First-principles data

Task: estimate the HSE12s result for a (1 0 0) slab of tetragonal BaIrRhB2 in I-4m2 (7.8 Å film).
Answer: work function 3.67 eV

Task: estimate the HISS result for a (1 1 0) slab of tetragonal Ta5WMo4 in P4/mmm (4.5 Å film).
Answer: work function 4.72 eV

Task: estimate the optB86b-vdW result for the (110) surface of YRhPdZn in F-43m (9.1 Å film).
Answer: work function 3.68 eV

Task: estimate the DFT-LDA result for a (0 1 0) slab of monoclinic InGeTe3 in P21/m (10.6 Å film).
Answer: work function 5.20 eV

Task: estimate the MS0 result for the (100) surface of SrHfPt in P4/nmm (11.7 Å film).
Answer: work function 3.07 eV

Q: What does r2SCAN+rVV10 give for a (0 1 0) slab of orthorhombic HfPtSi2 in Pmn21 (11.4 Å film)?
A: The work function is 4.03 eV.

Task: estimate the r2SCAN meta-GGA result for the (110) surface of Ta2WMn in Fm-3m (11.1 Å film) (remark: doubtful).
Answer: work function 4.80 eV

Task: estimate the DFT-LDA result for the (001) surface of CaAg2Sn in Pmmn (10.6 Å film).
Answer: work function 3.58 eV

Q: What does DFT (PBEsol) give for a (11-20) slab of hexagonal YVN2 in P63/mmc (6.1 Å film)?
A: The work function is 2.65 eV.

Task: estimate the r2SCAN+rVV10 result for a (1 0 0) slab of orthorhombic Co3Si in Pmmn (4.0 Å film).
Answer: work function 5.03 eV

Q: What does r2SCAN meta-GGA give for a (0001) slab of rhombohedral Ta4Nb3 in R-3m (6.6 Å film)?
A: The work function is 3.78 eV.

Task: estimate the DFT (PBEsol) result for a (0 0 1) slab of cubic Sr2P in Fd-3m (6.2 Å film).
Answer: work function 2.73 eV

Q: What does HSE06 hybrid DFT give for a (1 1 0) slab of orthorhombic La2YNi in Pnma (8.6 Å film)?
A: The work function is 2.84 eV.

Task: estimate the MS1 result for a (1 1 0) slab of tetragonal MoCo2Al in P4/mmm (5.7 Å film).
Answer: work function 4.60 eV

Q: What does r2SCAN meta-GGA give for a (10-11) film of MgPd6Ga8 (about 12 Å thick (on the ordered crystal's own axes), with Sn for the outermost Ga)?
A: The work function is 4.57 eV.

Task: estimate the DFT (PBEsol) result for a (3 1 1) slab of L12 Ni3Fe (5.3 Å film).
Answer: work function 4.65 eV